Simulation summary

| crystal | symmetry | functional | TCR at 300 K [% per K] | electrical resistivity at 77 K [μΩ·cm] | electrical resistivity ρ at 300 K of a 8 nm wire oriented along the most favourable of the three axes [μΩ·cm] | current-weighted carrier mean free path ℓ (300 K) [nm] | Drude relaxation time at 300 K [fs] | Wiedemann–Franz estimate of κe at T = 300 K [W m⁻¹ K⁻¹] |
|---|---|---|---|---|---|---|---|---|
| Zr4Pd2N | Fd-3m | r²SCAN | 0.35 | 29 | 180 | 1.9 | 7.4 | 4.8 |